[r²SCAN+rVV10] lead metasilicate (C2/c): formation energy per atom = -2.35 eV per atom; vs measured: PbSiO3 (phase not stated): formation enthalpy -273.7 kcal/mol (298 K)
[r2SCAN] Sn8Ni17Mn7 (Fm-3m): average volume per atom = 13.5 A^3/atom
[r2SCAN] Ni6Si2B (P-62m), (20-21) facet, nonmagnetic calculation: electron work function = 4.93 eV
[a learned potential, on a structure that the potential relaxed and DFT didn't] Zr3Ni6Si2 (Im-3m): volume after relaxation with a machine-learning interatomic potential instead of DFT = 13.57 A^3/atom, MLIP formation energy (MLIP-relaxed structure, no DFT relaxation) = -0.685 eV per atom, ML-potential decomposition energy (negative if stable, structure relaxed by the potential and not by DFT) = 28 meV/atom
[r2SCAN] Nb2CaO4 (Cmcm), (110) facet: E_surf = 0.92 J/m2
[r2SCAN] cobalt(II) oxide (R-3m) (remark: the magnetic order is undecided): largest atomic magnetic moment = 1.93 μB, μ_0M_s = 0.60 T, unsigned degree of spin polarisation at EF = 100 %; vs measured: CoO (Fm-3m): ordered moment 3.8 μB (for Co, bulk)
[r2SCAN] antiperovskite PbBa3N (remark: the magnetic order is undecided): magnetization M = 0.14 μB per atom
[PBEsol] Ti2Co (Fd-3m): modulus of rigidity = 37 GPa, tensile modulus = 102 GPa